First-principles data

1. α-cristobalite SiO2(101) with 4.9 single silanols per nm², reaction O-H* + SiH3(NSi2H6) → O-SiH3* + disilazane (first ligand exchange), 1.63 nm² cell: ωB97M-V//r2SCAN+rVV10 (remark: r2SCAN+rVV10 missed its lab check on barriers) activation barrier from the adsorbed state 0.82 eV, TS energy vs. separated reactants 0.29 eV, barrier for the back reaction of the adsorbed products 1.27 eV, overall energy barrier including desorption (largest rise from any state to a later one) 0.82 eV
2. otherwise H-saturated Si(110), reaction PH3(g) → PH2* + H* (dissociative adsorption) at two bonded surface atoms (bare Si and bare Si), in-plane supercell area 1.25 nm²: r2SCAN+rVV10 (remark: this method missed its lab check on barriers) activation barrier from the adsorbed state 0.59 eV, TS energy vs. separated reactants -0.53 eV, reverse barrier 1.92 eV